At the PBE level, monoclinic Na<sub>2</sub>LiCo<sub>3</sub>O<sub>6</sub> (sodium lithium cobalt oxide) [#12] shows a smallest interatomic separation of 1.932 Å.

According to PBEsol, a neutral missing titanium atom in trigonal Ti<sub>2</sub>HfCN<sub>2</sub> [#164] (24 atoms/cell) has a D(E) averaged from about 0.4 eV below to about 0.4 eV above E<sub>F</sub> of 0.184 states/eV per atom.

According to LDA, the (110) surface of tetragonal intermetallic RuNiCu<sub>3</sub> [#107] (film thickness 7.1 Å) has a D(E) averaged from about 0.2 eV below to about 0.2 eV above E<sub>F</sub> of 1.167 states/eV per atom, a spin polarization around the Fermi energy of -11.95 % and a maximum site-projected spin moment of 0.874 Bohr magnetons.

At the PBEsol level, a neutral phosphorus-on-arsenic antisite defect (next to 1 Al and 3 In) in monoclinic ordered In<sub>0.6</sub>Al<sub>0.4</sub>P<sub>0.2</sub>As<sub>0.8</sub> [#8] (30-atom host supercell, chemical potentials taken from the elemental phases) shows a formation energy E<sub>f</sub> of -0.15 eV.

At the PBE level, a neutral missing lithium atom (14-fold site) in rhombohedral intermetallic Li<sub>4</sub>Cd<sub>2</sub>PbSn [#166] (32 atoms/cell) shows a mean outward NN displacement Δr around the defect of -0.054 Å and a maximum atomic displacement in the host lattice of 0.241 Å.

At the PW91 level, the (110) surface of TiCu2Al [P4mm] (10.3 Å film) shows a WF of 4.26 eV.

According to PBEsol, the (100) surface of tetragonal intermetallic Ta<sub>2</sub>Ga<sub>3</sub> [#83] (film thickness 9.5 Å) has a surface formation energy of 2.01 J m-2.

According to LDA, the (010) surface of orthorhombic Ta<sub>2</sub>VCN<sub>2</sub> [#38] (film thickness 17.8 Å) has an average nearest-neighbour interatomic distance of 1.964 Å, a distance between the top and bottom atomic planes of the slab of 16.56 Å and a smallest interatomic separation of 1.829 Å.